transition state of the gas-phase protolysis Mo(CH2CHCH2)Cp(CO)2 + N2H4 → Mo(NH2NH)Cp(CO)2 + CH3CHCH2, on the singlet surface
functional: ωB97X-D3(BJ)
magnitude of the imaginary vibrational frequency: 928 cm⁻¹
sum of Hirshfeld charges on the atoms of the first reactant: 0.06 e

the gas-phase dissociative ionization e⁻ + RuO2I → RuOI⁺ + O + 2 e⁻
functional: r2SCAN-D4//ωB97X-D3(BJ)
remark: not checked against measurements; a ground state's spin is unsure
thermochemical threshold at 0 K: 14.28 eV

low quartz (SiO₂), interstitial sodium atom (Naᵢ), spin magnetic moments of 0 and 1 μB in charge states +1 and 0, respectively
functional: hybrid DFT (HSE06)
remark: one charge is never the lowest (negative U)
generalized coordinate change ΔQ, charge states +1/0: 7.29 amu^½ Å
largest single-atom relaxation between charge states +1 and 0: 0.78 Å

addition reaction MoO₂I₂ + CH₃OH → MoO(CH₃O)(OH)I₂ in the gas phase
functional: ωB97M-V//ωB97X-D3(BJ)
κ_Eckart (highest TS, 100 °C): 3.8
κ_Eckart (highest TS, 200 °C): 2.2
κ_Eckart (highest TS, 300 °C): 1.7
κ_Eckart (highest TS, 400 °C): 1.4

Li2Pd3B (P4332), r2SCAN structure
functional: DFT (r2SCAN)
ballistic conductance per unit area across the (001) plane: 0.327 ×10¹⁵ S/m²
ballistic conductance per unit area across the (110) plane: 0.324 ×10¹⁵ S/m²
ballistic conductance per unit area across the (111) plane: 0.325 ×10¹⁵ S/m²

amorphous In-Ga mixed oxide with a molar In-to-Ga ratio of 1:5, O atom (bonded to 2 In and 1 Ga; 3.45 Å from the defect) at interstitial H (charge -1; as H on metal; nearest metals Ga at 1.6 Å, In at 2.5 Å, Ga at 3.0 Å, Ga at 3.2 Å and Ga at 3.5 Å)
functional: DFT (r2SCAN)
remark: not checked against measurements; a learned potential made the glass; usually not the lowest form at this charge; without the cell's charged background, about 0.2 eV higher per unit of positive charge; with the core hole its sign may differ
initial-state O 1s binding energy relative to the average for oxygen in the defect-free film: -0.59 eV
initial-state contribution to the O 1s binding energy shift, referenced to the same atom with no defect present: 0.05 eV

interstitial Ca in a-C:H (36 at.% H), charge state +1, EF at midgap, averaged over the lowest-energy site of each cell
functional: PBEsol on r2SCAN geometries
remark: not checked against measurements; the glass is a bond-switching model; the glass settled further in some cells; charge or spin leaves the guest in some cells
heat of solution relative to bulk Ca: 0.31 eV
solution energy relative to an isolated Ca atom: -1.80 eV

Zr + Sb system (two neutral atoms in free space), lowest-energy state found, with respect to the isolated atoms
functional: scalar-relativistic CCSD(T)
remark: not checked against measurements
potential energy of interaction with the atoms 0.9 Å apart: 376.0 eV
potential energy of interaction with the atoms 1 Å apart: 244.9 eV
potential energy of interaction with the atoms 1.1 Å apart: 164.3 eV
potential energy of interaction with the atoms 1.2 Å apart: 111.8 eV
potential energy of interaction with the atoms 1.3 Å apart: 75.75 eV
potential energy of interaction with the atoms 1.4 Å apart: 51.26 eV